crystal	space group	system	method	result
Bi2AsSe2	C2/m	at 2 GPa	PET-OMAD-S+D3(BJ) (machine-learned potential)	cell volume per atom 24.1 Å^3/atom
CuCdAlS3	Cm	-	HSE06	theoretical direct band gap 1.972 eV
ScRhPb	Pnma	-	r²SCAN	density of states N(E) averaged over approximately EF ± 0.4 eV 0.468 states/eV per atom
Tl2TeCl4Br2	I4/mmm	-	HSE06	calculated density 4.839 g/cc; ⟨dNN⟩ 2.818 Å; cell length a 7.330 Å; c-axis length 10.70 Å; mean bond length between the Tl site and its 12 nearest neighbours 3.706 Å
Nb2W3S2Se8	P3m1	-	HSE06	theoretical band gap 0.00 eV
SbP5	Cm	-	r²SCAN+D3(BJ)	E_form 0.10 eV atom⁻¹
Pt3Ni4	R3	-	PET-OMat-S (machine-learned potential)	cell volume per atom 13.1 Å^3/atom
PdIn	Pm-3m	-1.5% isotropic strain within the (111) plane	GW (G0W0 from PBE)	density of states N(E) averaged over approximately EF ± 0.2 eV 0.344 states/eV per atom; mean Fermi velocity ⟨vF⟩ 10.51 10⁵ m/s